Relaxed structures from a DFT study of these cases:
- a 2-atom Nb cluster on Cu(100)
- a single Nb adatom on Cu(100)
- a 3-atom Nb cluster on Cu(100)
- a 4-atom Nb cluster on Cu(100)
- a 5-atom Nb cluster on Cu(100)
- a 6-atom Nb cluster on Cu(100)

They can include metastable forms and reference structures, such as a clean host or a free molecule. Learned potentials proposed many of the starting structures, and made any amorphous part.

A slab (Cu80Nb, net moment 3 μB), relaxed in r2SCAN+rVV10 with the first 32 atoms held:
81
Lattice="10.0709 0 0 0 10.0709 0 0 0 25.6" pbc="T T F"
Cu 0 0 2
Cu 2.518 0 2
Cu 5.035 0 2
Cu 7.553 0 2
Cu 0 2.518 2
Cu 2.518 2.518 2
Cu 5.035 2.518 2
Cu 7.553 2.518 2
Cu 0 5.035 2
Cu 2.518 5.035 2
Cu 5.035 5.035 2
Cu 7.553 5.035 2
Cu 0 7.553 2
Cu 2.518 7.553 2
Cu 5.035 7.553 2
Cu 7.553 7.553 2
Cu 1.259 1.259 3.78
Cu 3.777 1.259 3.78
Cu 6.294 1.259 3.78
Cu 8.812 1.259 3.78
Cu 1.259 3.777 3.78
Cu 3.777 3.777 3.78
Cu 6.294 3.777 3.78
Cu 8.812 3.777 3.78
Cu 1.259 6.294 3.78
Cu 3.777 6.294 3.78
Cu 6.294 6.294 3.78
Cu 8.812 6.294 3.78
Cu 1.259 8.812 3.78
Cu 3.777 8.812 3.78
Cu 6.294 8.812 3.78
Cu 8.812 8.812 3.78
Cu 0.002 2.518 5.564
Cu 2.516 2.518 5.564
Cu 5.035 2.518 5.571
Cu 7.553 2.518 5.571
Cu 0.002 5.035 5.564
Cu 2.516 5.035 5.564
Cu 5.035 5.035 5.572
Cu 7.553 5.035 5.571
Cu 0.003 7.556 5.565
Cu 2.515 7.556 5.565
Cu 5.036 7.555 5.564
Cu 7.553 7.555 5.564
Cu 0.003 10.068 5.565
Cu 2.515 10.068 5.565
Cu 5.036 10.069 5.564
Cu 7.553 10.069 5.564
Cu 3.77 1.252 7.342
Cu 6.294 1.259 7.349
Cu 8.819 1.252 7.342
Cu 3.776 3.777 7.349
Cu 8.812 3.777 7.349
Cu 3.77 6.301 7.342
Cu 6.294 6.295 7.349
Cu 8.819 6.301 7.342
Cu 1.259 1.264 7.36
Cu 1.259 3.777 7.359
Cu 6.294 3.777 7.367
Cu 1.259 6.289 7.36
Cu 1.259 8.812 7.361
Cu 3.782 8.812 7.36
Cu 6.294 8.812 7.359
Cu 8.807 8.812 7.36
Cu 2.521 0.003 9.084
Cu 10.068 0.003 9.084
Cu 0.002 2.519 9.093
Cu 2.516 2.519 9.093
Cu 4.996 2.478 9.107
Cu 7.593 2.478 9.107
Cu 0.001 5.034 9.093
Cu 2.516 5.034 9.093
Cu 4.995 5.076 9.107
Cu 7.593 5.075 9.107
Cu 2.521 7.55 9.084
Cu 5.037 7.555 9.093
Cu 7.552 7.555 9.093
Cu 10.068 7.55 9.084
Cu 5.037 10.069 9.093
Cu 7.552 10.069 9.093
Nb 6.294 3.777 10.837

A slab (Cu80Nb, net moment 2.9 μB), relaxed in RPBE with the first 32 atoms held:
81
Lattice="10.3891 0 0 0 10.3891 0 0 0 26.409" pbc="T T F"
Cu 0 0 2.063
Cu 2.598 0 2.063
Cu 5.194 0 2.063
Cu 7.792 0 2.063
Cu 0 2.598 2.063
Cu 2.598 2.598 2.063
Cu 5.194 2.598 2.063
Cu 7.792 2.598 2.063
Cu 0 5.194 2.063
Cu 2.598 5.194 2.063
Cu 5.194 5.194 2.063
Cu 7.792 5.194 2.063
Cu 0 7.792 2.063
Cu 2.598 7.792 2.063
Cu 5.194 7.792 2.063
Cu 7.792 7.792 2.063
Cu 1.299 1.299 3.9
Cu 3.896 1.299 3.9
Cu 6.493 1.299 3.9
Cu 9.091 1.299 3.9
Cu 1.299 3.896 3.9
Cu 3.896 3.896 3.9
Cu 6.493 3.896 3.9
Cu 9.091 3.896 3.9
Cu 1.299 6.493 3.9
Cu 3.896 6.493 3.9
Cu 6.493 6.493 3.9
Cu 9.091 6.493 3.9
Cu 1.299 9.091 3.9
Cu 3.896 9.091 3.9
Cu 6.493 9.091 3.9
Cu 9.091 9.091 3.9
Cu 0.001 2.598 5.736
Cu 2.596 2.598 5.736
Cu 5.195 2.598 5.746
Cu 7.792 2.598 5.745
Cu 0.001 5.194 5.736
Cu 2.596 5.194 5.736
Cu 5.195 5.194 5.746
Cu 7.792 5.194 5.745
Cu 0.003 7.795 5.736
Cu 2.594 7.795 5.736
Cu 5.195 7.793 5.736
Cu 7.792 7.793 5.735
Cu 0.003 10.386 5.736
Cu 2.594 10.386 5.736
Cu 5.195 10.388 5.736
Cu 7.792 10.388 5.735
Cu 1.299 1.303 7.583
Cu 3.891 1.294 7.568
Cu 6.493 1.301 7.576
Cu 9.095 1.294 7.568
Cu 1.299 3.896 7.583
Cu 3.898 3.896 7.576
Cu 6.493 3.896 7.599
Cu 9.088 3.896 7.576
Cu 1.299 6.489 7.583
Cu 3.891 6.498 7.568
Cu 6.493 6.491 7.576
Cu 9.096 6.498 7.568
Cu 1.299 9.091 7.584
Cu 3.9 9.091 7.583
Cu 6.493 9.091 7.583
Cu 9.086 9.091 7.583
Cu 2.6 0.003 9.354
Cu 10.386 0.003 9.354
Cu 0.003 2.596 9.361
Cu 2.595 2.596 9.361
Cu 5.152 2.555 9.397
Cu 7.834 2.555 9.397
Cu 0.003 5.196 9.361
Cu 2.595 5.196 9.361
Cu 5.152 5.237 9.397
Cu 7.834 5.237 9.397
Cu 2.6 7.789 9.354
Cu 5.194 7.795 9.361
Cu 7.793 7.795 9.361
Cu 10.387 7.789 9.354
Cu 5.194 10.386 9.361
Cu 7.793 10.386 9.361
Nb 6.493 3.896 11.116

A slab (Cu80Nb, net moment 2 μB), relaxed in PBEsol with the first 32 atoms held:
81
Lattice="10.08 0 0 0 10.08 0 0 0 25.623" pbc="T T F"
Cu 0 0 2.002
Cu 2.52 0 2.002
Cu 5.04 0 2.002
Cu 7.56 0 2.002
Cu 0 2.52 2.002
Cu 2.52 2.52 2.002
Cu 5.04 2.52 2.002
Cu 7.56 2.52 2.002
Cu 0 5.04 2.002
Cu 2.52 5.04 2.002
Cu 5.04 5.04 2.002
Cu 7.56 5.04 2.002
Cu 0 7.56 2.002
Cu 2.52 7.56 2.002
Cu 5.04 7.56 2.002
Cu 7.56 7.56 2.002
Cu 1.26 1.26 3.783
Cu 3.78 1.26 3.783
Cu 6.3 1.26 3.783
Cu 8.82 1.26 3.783
Cu 1.26 3.78 3.783
Cu 3.78 3.78 3.783
Cu 6.3 3.78 3.783
Cu 8.82 3.78 3.783
Cu 1.26 6.3 3.783
Cu 3.78 6.3 3.783
Cu 6.3 6.3 3.783
Cu 8.82 6.3 3.783
Cu 1.26 8.82 3.783
Cu 3.78 8.82 3.783
Cu 6.3 8.82 3.783
Cu 8.82 8.82 3.783
Cu 5.041 -0.001 5.566
Cu 7.559 -0.001 5.566
Cu 0.001 2.521 5.566
Cu 2.519 2.521 5.566
Cu 5.042 2.522 5.576
Cu 7.558 2.522 5.576
Cu 0.001 5.039 5.566
Cu 2.519 5.039 5.566
Cu 5.042 5.038 5.577
Cu 7.558 5.038 5.576
Cu 0.005 7.564 5.565
Cu 2.516 7.564 5.565
Cu 5.041 7.561 5.566
Cu 7.559 7.561 5.566
Cu 0.005 10.076 5.565
Cu 2.516 10.076 5.565
Cu 3.77 1.25 7.339
Cu 8.83 1.25 7.338
Cu 3.77 6.31 7.339
Cu 8.83 6.31 7.339
Cu 1.26 1.266 7.36
Cu 6.3 1.261 7.352
Cu 1.26 3.78 7.36
Cu 3.781 3.78 7.352
Cu 6.3 3.78 7.386
Cu 8.819 3.78 7.352
Cu 1.26 6.294 7.36
Cu 6.3 6.299 7.352
Cu 1.26 8.82 7.362
Cu 3.786 8.82 7.36
Cu 6.3 8.82 7.36
Cu 8.814 8.82 7.36
Cu 2.523 0.003 9.083
Cu 10.077 0.003 9.083
Cu 0.004 2.52 9.091
Cu 2.517 2.52 9.091
Cu 4.987 2.467 9.118
Cu 7.613 2.467 9.118
Cu 0.004 5.04 9.091
Cu 2.517 5.04 9.091
Cu 4.987 5.093 9.118
Cu 7.613 5.093 9.118
Cu 2.523 7.557 9.083
Cu 5.04 7.563 9.091
Cu 7.561 7.563 9.091
Cu 10.077 7.557 9.083
Cu 5.04 10.077 9.091
Cu 7.561 10.077 9.091
Nb 6.3 3.78 10.728

A slab (Cu80Nb2), relaxed in r2SCAN+rVV10 with the first 32 atoms held:
82
Lattice="10.0709 0 0 0 10.0709 0 0 0 25.6" pbc="T T F"
Cu 0 0 2
Cu 2.518 0 2
Cu 5.035 0 2
Cu 7.553 0 2
Cu 0 2.518 2
Cu 2.518 2.518 2
Cu 5.035 2.518 2
Cu 7.553 2.518 2
Cu 0 5.035 2
Cu 2.518 5.035 2
Cu 5.035 5.035 2
Cu 7.553 5.035 2
Cu 0 7.553 2
Cu 2.518 7.553 2
Cu 5.035 7.553 2
Cu 7.553 7.553 2
Cu 1.259 1.259 3.78
Cu 3.777 1.259 3.78
Cu 6.294 1.259 3.78
Cu 8.812 1.259 3.78
Cu 1.259 3.777 3.78
Cu 3.777 3.777 3.78
Cu 6.294 3.777 3.78
Cu 8.812 3.777 3.78
Cu 1.259 6.294 3.78
Cu 3.777 6.294 3.78
Cu 6.294 6.294 3.78
Cu 8.812 6.294 3.78
Cu 1.259 8.812 3.78
Cu 3.777 8.812 3.78
Cu 6.294 8.812 3.78
Cu 8.812 8.812 3.78
Cu 0.004 0 5.566
Cu 2.515 0 5.568
Cu 5.035 0 5.563
Cu 7.553 0 5.562
Cu 0.004 2.513 5.559
Cu 2.515 2.514 5.561
Cu 5.039 2.515 5.569
Cu 7.548 2.515 5.568
Cu 0.004 5.036 5.558
Cu 2.515 5.035 5.559
Cu 5.037 5.035 5.573
Cu 7.55 5.035 5.573
Cu 0.004 7.559 5.559
Cu 2.515 7.558 5.561
Cu 5.039 7.556 5.569
Cu 7.548 7.556 5.568
Cu 3.772 3.769 7.335
Cu 8.818 3.767 7.328
Cu 3.772 6.302 7.335
Cu 8.818 6.304 7.328
Cu 1.259 1.262 7.36
Cu 3.78 1.259 7.355
Cu 6.293 1.26 7.359
Cu 8.809 1.257 7.351
Cu 1.258 3.776 7.351
Cu 6.292 3.78 7.371
Cu 1.258 6.295 7.351
Cu 6.292 6.29 7.371
Cu 1.259 8.81 7.36
Cu 3.781 8.812 7.355
Cu 6.294 8.811 7.359
Cu 8.809 8.814 7.351
Cu 2.52 0 9.082
Cu 5.035 0 9.094
Cu 7.554 0 9.092
Cu 10.067 0.001 9.082
Cu 2.52 2.523 9.085
Cu 5.023 2.494 9.13
Cu 7.57 2.491 9.121
Cu 10.067 2.524 9.085
Cu 0.024 5.036 9.09
Cu 2.488 5.036 9.088
Cu 4.91 5.035 9.107
Cu 7.679 5.035 9.087
Cu 2.52 7.548 9.085
Cu 10.069 7.548 9.084
Cu 5.023 7.576 9.13
Cu 7.57 7.579 9.122
Nb 6.317 3.954 10.987
Nb 6.315 6.115 10.987

A slab (Cu80Nb2), relaxed in RPBE with the first 32 atoms held:
82
Lattice="10.3891 0 0 0 10.3891 0 0 0 26.409" pbc="T T F"
Cu 0 0 2.063
Cu 2.598 0 2.063
Cu 5.194 0 2.063
Cu 7.792 0 2.063
Cu 0 2.598 2.063
Cu 2.598 2.598 2.063
Cu 5.194 2.598 2.063
Cu 7.792 2.598 2.063
Cu 0 5.194 2.063
Cu 2.598 5.194 2.063
Cu 5.194 5.194 2.063
Cu 7.792 5.194 2.063
Cu 0 7.792 2.063
Cu 2.598 7.792 2.063
Cu 5.194 7.792 2.063
Cu 7.792 7.792 2.063
Cu 1.299 1.299 3.9
Cu 3.896 1.299 3.9
Cu 6.493 1.299 3.9
Cu 9.091 1.299 3.9
Cu 1.299 3.896 3.9
Cu 3.896 3.896 3.9
Cu 6.493 3.896 3.9
Cu 9.091 3.896 3.9
Cu 1.299 6.493 3.9
Cu 3.896 6.493 3.9
Cu 6.493 6.493 3.9
Cu 9.091 6.493 3.9
Cu 1.299 9.091 3.9
Cu 3.896 9.091 3.9
Cu 6.493 9.091 3.9
Cu 9.091 9.091 3.9
Cu 0.003 0 5.74
Cu 2.595 0 5.741
Cu 5.194 0 5.736
Cu 7.793 0 5.735
Cu 0.003 2.592 5.732
Cu 2.595 2.593 5.732
Cu 5.199 2.595 5.742
Cu 7.788 2.594 5.741
Cu 0.004 5.195 5.73
Cu 2.594 5.195 5.73
Cu 5.197 5.195 5.746
Cu 7.79 5.195 5.746
Cu 0.003 7.797 5.732
Cu 2.595 7.797 5.733
Cu 5.199 7.795 5.741
Cu 7.788 7.795 5.741
Cu 1.299 1.302 7.587
Cu 3.902 1.302 7.582
Cu 6.493 1.303 7.586
Cu 9.085 1.302 7.581
Cu 1.298 3.893 7.574
Cu 3.894 3.89 7.56
Cu 6.493 3.903 7.597
Cu 9.092 3.889 7.559
Cu 1.298 6.497 7.574
Cu 3.894 6.5 7.56
Cu 6.493 6.486 7.597
Cu 9.092 6.5 7.559
Cu 1.299 9.087 7.587
Cu 3.902 9.087 7.582
Cu 6.493 9.086 7.586
Cu 9.085 9.088 7.581
Cu 2.602 0.001 9.352
Cu 5.194 0 9.358
Cu 7.793 0 9.357
Cu 10.385 0 9.352
Cu 2.604 2.607 9.357
Cu 5.185 2.582 9.412
Cu 7.803 2.579 9.41
Cu 10.384 2.604 9.357
Cu 0.032 5.194 9.355
Cu 2.566 5.196 9.358
Cu 5.057 5.194 9.391
Cu 7.93 5.195 9.387
Cu 2.603 7.784 9.357
Cu 5.184 7.807 9.411
Cu 7.801 7.81 9.41
Cu 10.383 7.785 9.358
Nb 6.5 4.104 11.298
Nb 6.496 6.283 11.299

A slab (Cu80Nb2), relaxed in PBEsol with the first 32 atoms held:
82
Lattice="10.08 0 0 0 10.08 0 0 0 25.623" pbc="T T F"
Cu 0 0 2.002
Cu 2.52 0 2.002
Cu 5.04 0 2.002
Cu 7.56 0 2.002
Cu 0 2.52 2.002
Cu 2.52 2.52 2.002
Cu 5.04 2.52 2.002
Cu 7.56 2.52 2.002
Cu 0 5.04 2.002
Cu 2.52 5.04 2.002
Cu 5.04 5.04 2.002
Cu 7.56 5.04 2.002
Cu 0 7.56 2.002
Cu 2.52 7.56 2.002
Cu 5.04 7.56 2.002
Cu 7.56 7.56 2.002
Cu 1.26 1.26 3.783
Cu 3.78 1.26 3.783
Cu 6.3 1.26 3.783
Cu 8.82 1.26 3.783
Cu 1.26 3.78 3.783
Cu 3.78 3.78 3.783
Cu 6.3 3.78 3.783
Cu 8.82 3.78 3.783
Cu 1.26 6.3 3.783
Cu 3.78 6.3 3.783
Cu 6.3 6.3 3.783
Cu 8.82 6.3 3.783
Cu 1.26 8.82 3.783
Cu 3.78 8.82 3.783
Cu 6.3 8.82 3.783
Cu 8.82 8.82 3.783
Cu 0.003 0 5.569
Cu 2.517 0 5.57
Cu 5.039 0 5.566
Cu 7.56 0 5.565
Cu 0.004 2.515 5.562
Cu 2.517 2.516 5.564
Cu 5.044 2.518 5.572
Cu 7.555 2.518 5.571
Cu 0.004 5.04 5.561
Cu 2.518 5.04 5.562
Cu 5.042 5.04 5.576
Cu 7.557 5.04 5.576
Cu 0.004 7.565 5.562
Cu 2.518 7.564 5.564
Cu 5.044 7.562 5.572
Cu 7.555 7.563 5.571
Cu 3.777 3.772 7.338
Cu 8.825 3.77 7.333
Cu 3.777 6.308 7.338
Cu 8.825 6.31 7.333
Cu 1.259 1.263 7.362
Cu 3.784 1.26 7.357
Cu 6.299 1.262 7.361
Cu 8.816 1.259 7.355
Cu 1.261 3.779 7.353
Cu 6.3 3.784 7.375
Cu 1.261 6.301 7.353
Cu 6.3 6.296 7.375
Cu 1.259 8.818 7.362
Cu 3.784 8.82 7.357
Cu 6.299 8.818 7.361
Cu 8.816 8.821 7.355
Cu 2.522 0 9.081
Cu 5.039 0 9.092
Cu 7.56 0 9.091
Cu 10.076 0 9.081
Cu 2.519 2.525 9.084
Cu 5.026 2.495 9.133
Cu 7.575 2.493 9.128
Cu 10.074 2.527 9.086
Cu 0.03 5.04 9.086
Cu 2.495 5.04 9.089
Cu 4.915 5.04 9.107
Cu 7.692 5.04 9.094
Cu 2.52 7.555 9.083
Cu 5.026 7.585 9.133
Cu 7.575 7.587 9.128
Cu 10.075 7.553 9.086
Nb 6.317 3.959 10.966
Nb 6.316 6.12 10.967

A slab (Cu80Nb3), relaxed in r2SCAN+rVV10 with the first 32 atoms held:
83
Lattice="10.0709 0 0 0 10.0709 0 0 0 25.6" pbc="T T F"
Cu 0 0 2
Cu 2.518 0 2
Cu 5.035 0 2
Cu 7.553 0 2
Cu 0 2.518 2
Cu 2.518 2.518 2
Cu 5.035 2.518 2
Cu 7.553 2.518 2
Cu 0 5.035 2
Cu 2.518 5.035 2
Cu 5.035 5.035 2
Cu 7.553 5.035 2
Cu 0 7.553 2
Cu 2.518 7.553 2
Cu 5.035 7.553 2
Cu 7.553 7.553 2
Cu 1.259 1.259 3.78
Cu 3.777 1.259 3.78
Cu 6.294 1.259 3.78
Cu 8.812 1.259 3.78
Cu 1.259 3.777 3.78
Cu 3.777 3.777 3.78
Cu 6.294 3.777 3.78
Cu 8.812 3.777 3.78
Cu 1.259 6.294 3.78
Cu 3.777 6.294 3.78
Cu 6.294 6.294 3.78
Cu 8.812 6.294 3.78
Cu 1.259 8.812 3.78
Cu 3.777 8.812 3.78
Cu 6.294 8.812 3.78
Cu 8.812 8.812 3.78
Cu 2.513 0.006 5.57
Cu 5.035 0.001 5.566
Cu 0.006 2.516 5.569
Cu 2.511 2.509 5.558
Cu 5.041 2.508 5.562
Cu 7.564 2.507 5.568
Cu -0.001 5.036 5.566
Cu 2.505 5.037 5.56
Cu 5.037 5.034 5.573
Cu 7.563 5.03 5.562
Cu 2.504 7.567 5.56
Cu 5.034 7.566 5.559
Cu 7.562 7.56 5.558
Cu 10.065 7.558 5.57
Cu 0.005 10.066 5.573
Cu 7.555 10.066 5.569
Cu 8.828 1.244 7.347
Cu 3.759 3.751 7.308
Cu 6.317 3.754 7.332
Cu 3.747 6.324 7.298
Cu 6.32 6.312 7.308
Cu 6.29 1.25 7.359
Cu 1.276 1.272 7.374
Cu 3.784 1.266 7.365
Cu 1.265 3.78 7.363
Cu 8.821 3.781 7.359
Cu 1.243 6.304 7.355
Cu 8.805 6.288 7.365
Cu 1.258 8.814 7.375
Cu 3.768 8.828 7.355
Cu 6.29 8.806 7.363
Cu 8.799 8.796 7.374
Cu 5.008 5.063 8.896
Cu 2.524 0.02 9.101
Cu 10.069 0.002 9.089
Cu 0.02 2.52 9.102
Cu 7.605 2.467 9.07
Cu 0.011 5.035 9.109
Cu 2.497 5.07 9.101
Cu 10.051 7.547 9.101
Cu 2.508 7.563 9.108
Cu 5.002 7.573 9.102
Cu 5.037 10.059 9.109
Cu 7.551 10.052 9.102
Cu 5.03 2.476 9.163
Cu 2.543 2.555 9.152
Cu 7.595 5.042 9.163
Cu 7.516 7.528 9.152
Nb 4.028 4.168 11.039
Nb 5.904 6.04 11.041
Nb 6.397 3.676 11.081

A slab (Cu80Nb3), relaxed in r2SCAN+rVV10 with the first 32 atoms held:
83
Lattice="10.0709 0 0 0 10.0709 0 0 0 25.6" pbc="T T F"
Cu 0 0 2
Cu 2.518 0 2
Cu 5.035 0 2
Cu 7.553 0 2
Cu 0 2.518 2
Cu 2.518 2.518 2
Cu 5.035 2.518 2
Cu 7.553 2.518 2
Cu 0 5.035 2
Cu 2.518 5.035 2
Cu 5.035 5.035 2
Cu 7.553 5.035 2
Cu 0 7.553 2
Cu 2.518 7.553 2
Cu 5.035 7.553 2
Cu 7.553 7.553 2
Cu 1.259 1.259 3.78
Cu 3.777 1.259 3.78
Cu 6.294 1.259 3.78
Cu 8.812 1.259 3.78
Cu 1.259 3.777 3.78
Cu 3.777 3.777 3.78
Cu 6.294 3.777 3.78
Cu 8.812 3.777 3.78
Cu 1.259 6.294 3.78
Cu 3.777 6.294 3.78
Cu 6.294 6.294 3.78
Cu 8.812 6.294 3.78
Cu 1.259 8.812 3.78
Cu 3.777 8.812 3.78
Cu 6.294 8.812 3.78
Cu 8.812 8.812 3.78
Cu 2.518 0.001 5.567
Cu 5.025 0.006 5.561
Cu 7.554 -0.001 5.556
Cu 0.003 2.52 5.566
Cu 2.511 2.524 5.566
Cu 5.026 2.527 5.564
Cu 7.548 2.528 5.561
Cu 0.006 5.03 5.566
Cu 2.518 5.035 5.585
Cu 5.029 5.042 5.566
Cu 7.553 5.036 5.568
Cu 0.01 7.543 5.565
Cu 2.523 7.547 5.566
Cu 7.559 7.543 5.561
Cu 5.033 7.551 5.566
Cu 0.01 10.065 5.561
Cu 6.279 1.275 7.322
Cu 8.814 1.26 7.312
Cu 6.293 8.81 7.312
Cu 8.83 8.794 7.322
Cu 1.251 1.249 7.358
Cu 3.763 1.275 7.354
Cu 1.247 3.764 7.372
Cu 3.775 3.778 7.379
Cu 6.278 3.791 7.354
Cu 8.803 3.77 7.355
Cu 1.26 6.293 7.377
Cu 3.789 6.306 7.372
Cu 6.304 6.302 7.358
Cu 8.824 6.281 7.357
Cu 1.272 8.8 7.357
Cu 3.783 8.821 7.355
Cu 7.56 10.064 8.991
Cu 2.52 0 9.102
Cu 5.007 0.045 9.101
Cu 2.495 2.513 9.101
Cu 5.023 2.53 9.12
Cu 7.509 2.546 9.101
Cu 10.038 2.488 9.121
Cu 2.517 5.036 9.096
Cu 7.553 5.034 9.102
Cu 10.066 5.013 9.1
Cu 5.04 5.058 9.101
Cu 0.014 7.54 9.112
Cu 7.593 7.528 9.114
Cu 2.54 7.559 9.1
Cu 5.066 7.586 9.121
Cu 0.026 10.031 9.113
Nb 8.606 1.093 10.997
Nb 6.458 9.019 10.998
Nb 7.466 0.087 12.595

A slab (Cu80Nb3), relaxed in RPBE with the first 32 atoms held:
83
Lattice="10.3891 0 0 0 10.3891 0 0 0 26.409" pbc="T T F"
Cu 0 0 2.063
Cu 2.598 0 2.063
Cu 5.194 0 2.063
Cu 7.792 0 2.063
Cu 0 2.598 2.063
Cu 2.598 2.598 2.063
Cu 5.194 2.598 2.063
Cu 7.792 2.598 2.063
Cu 0 5.194 2.063
Cu 2.598 5.194 2.063
Cu 5.194 5.194 2.063
Cu 7.792 5.194 2.063
Cu 0 7.792 2.063
Cu 2.598 7.792 2.063
Cu 5.194 7.792 2.063
Cu 7.792 7.792 2.063
Cu 1.299 1.299 3.9
Cu 3.896 1.299 3.9
Cu 6.493 1.299 3.9
Cu 9.091 1.299 3.9
Cu 1.299 3.896 3.9
Cu 3.896 3.896 3.9
Cu 6.493 3.896 3.9
Cu 9.091 3.896 3.9
Cu 1.299 6.493 3.9
Cu 3.896 6.493 3.9
Cu 6.493 6.493 3.9
Cu 9.091 6.493 3.9
Cu 1.299 9.091 3.9
Cu 3.896 9.091 3.9
Cu 6.493 9.091 3.9
Cu 9.091 9.091 3.9
Cu 2.594 0.008 5.744
Cu 5.194 0.001 5.739
Cu 0.006 2.596 5.743
Cu 2.591 2.589 5.73
Cu 5.2 2.585 5.733
Cu 7.804 2.586 5.739
Cu 2.584 5.197 5.73
Cu 5.196 5.193 5.743
Cu 7.805 5.189 5.733
Cu 10.388 5.195 5.739
Cu 2.583 7.806 5.732
Cu 5.193 7.806 5.73
Cu 7.8 7.798 5.73
Cu 10.381 7.796 5.744
Cu 0.004 10.385 5.746
Cu 7.793 10.384 5.743
Cu 3.883 3.871 7.528
Cu 6.517 3.872 7.548
Cu 3.869 6.521 7.52
Cu 6.519 6.507 7.528
Cu 1.32 1.317 7.601
Cu 3.908 1.312 7.597
Cu 6.488 1.294 7.591
Cu 9.103 1.287 7.575
Cu 1.31 3.903 7.59
Cu 9.095 3.902 7.591
Cu 1.286 6.501 7.582
Cu 9.077 6.482 7.597
Cu 1.295 9.095 7.596
Cu 3.888 9.103 7.582
Cu 6.487 9.079 7.59
Cu 9.072 9.07 7.601
Cu 5.171 5.218 9.165
Cu 2.603 0.024 9.368
Cu 10.387 0.003 9.357
Cu 7.84 2.549 9.358
Cu 0.022 2.599 9.368
Cu 2.633 2.648 9.433
Cu 0.015 5.195 9.373
Cu 2.592 5.231 9.383
Cu 2.581 7.808 9.373
Cu 5.159 7.797 9.384
Cu 7.742 7.756 9.433
Cu 10.365 7.787 9.368
Cu 5.195 10.374 9.373
Cu 7.79 10.367 9.368
Cu 5.195 2.565 9.466
Cu 7.824 5.195 9.465
Nb 6.585 3.804 11.419
Nb 4.208 4.316 11.365
Nb 6.073 6.182 11.365

A slab (Cu80Nb3), relaxed in PBEsol with the first 32 atoms held:
83
Lattice="10.08 0 0 0 10.08 0 0 0 25.623" pbc="T T F"
Cu 0 0 2.002
Cu 2.52 0 2.002
Cu 5.04 0 2.002
Cu 7.56 0 2.002
Cu 0 2.52 2.002
Cu 2.52 2.52 2.002
Cu 5.04 2.52 2.002
Cu 7.56 2.52 2.002
Cu 0 5.04 2.002
Cu 2.52 5.04 2.002
Cu 5.04 5.04 2.002
Cu 7.56 5.04 2.002
Cu 0 7.56 2.002
Cu 2.52 7.56 2.002
Cu 5.04 7.56 2.002
Cu 7.56 7.56 2.002
Cu 1.26 1.26 3.783
Cu 3.78 1.26 3.783
Cu 6.3 1.26 3.783
Cu 8.82 1.26 3.783
Cu 1.26 3.78 3.783
Cu 3.78 3.78 3.783
Cu 6.3 3.78 3.783
Cu 8.82 3.78 3.783
Cu 1.26 6.3 3.783
Cu 3.78 6.3 3.783
Cu 6.3 6.3 3.783
Cu 8.82 6.3 3.783
Cu 1.26 8.82 3.783
Cu 3.78 8.82 3.783
Cu 6.3 8.82 3.783
Cu 8.82 8.82 3.783
Cu 2.515 0.007 5.572
Cu 5.04 0.001 5.569
Cu 0.006 2.519 5.572
Cu 2.514 2.512 5.56
Cu 5.045 2.51 5.565
Cu 7.571 2.509 5.569
Cu -0.001 5.041 5.569
Cu 2.508 5.042 5.561
Cu 5.042 5.038 5.575
Cu 7.57 5.035 5.565
Cu 2.506 7.574 5.562
Cu 5.038 7.572 5.561
Cu 7.569 7.566 5.56
Cu 10.073 7.565 5.572
Cu 0.005 10.075 5.575
Cu 7.561 10.074 5.572
Cu 8.835 1.246 7.348
Cu 3.762 3.753 7.309
Cu 6.326 3.754 7.331
Cu 3.75 6.33 7.3
Cu 6.327 6.318 7.309
Cu 1.278 1.275 7.376
Cu 3.787 1.269 7.369
Cu 6.297 1.251 7.363
Cu 1.268 3.784 7.365
Cu 8.829 3.784 7.363
Cu 1.244 6.31 7.355
Cu 8.811 6.293 7.368
Cu 1.257 8.823 7.374
Cu 3.77 8.836 7.356
Cu 6.296 8.812 7.365
Cu 8.805 8.802 7.376
Cu 5.017 5.063 8.887
Cu 2.526 0.022 9.099
Cu 10.078 0.002 9.087
Cu 0.022 2.522 9.099
Cu 7.613 2.467 9.077
Cu 0.013 5.04 9.105
Cu 2.501 5.078 9.104
Cu 2.507 7.573 9.105
Cu 5.002 7.579 9.104
Cu 10.058 7.555 9.099
Cu 5.041 10.067 9.105
Cu 7.558 10.059 9.099
Cu 5.035 2.478 9.169
Cu 2.546 2.562 9.159
Cu 7.603 5.045 9.169
Cu 7.518 7.534 9.158
Nb 4.041 4.176 11.018
Nb 5.904 6.037 11.018
Nb 6.402 3.679 11.063
